DFT results

crystal & symmetry & system & functional & remark & highest Γ-point phonon frequency [cm-1] \\
\hline
AlCu & P6/mmm & -2.4% uniaxial strain along [1-100] & PBEsol & doubtful: the k-mesh, or the interpolation on it, may be too coarse; without LO-TO splitting & 361 \\